Computed values

monoclinic zirconia, substitutional S impurity at the O site, charge -1, spin 1/2, on the O site with 3 Zr at a mean 2.09 Å, about C1 symmetry, nucleus: Zr with 6 O at 2.15 to 2.29 Å and 1 S at 2.42 Å, with the most spin by r²SCAN on HSE06 geometries (remark: hardly checked against measurements for such a metal; much of the isotropic part may be the PAW potential's error; the isotropic part is numerically unsure by about 3 MHz; the orbital term is left out, and may be large; the isotropic part lacks core polarization; in a test radical the isotropic part was over 25% off the all-electron value) => isotropic component of the ⁹¹Zr hyperfine tensor 46.0 MHz
ordered Hf0.5Zr0.5O2 (No. 7), substitutional Al impurity at the Hf site neighboring a substitutional Ta impurity at the Hf site, polar orthorhombic phase, Hf and Zr in alternate (001) planes, charge -1, spin 1/2, about C1 symmetry, nucleus: Zr with 7 O at 2.02 to 2.31 Å, 3.43 Å from the atom with the most spin by PBEsol on HSE06 geometries (remark: hardly checked against measurements for such a metal; the isotropic part is numerically unsure by about 3 MHz; the isotropic part lacks core polarization) => isotropic component of the ⁹¹Zr hyperfine tensor -5.80 MHz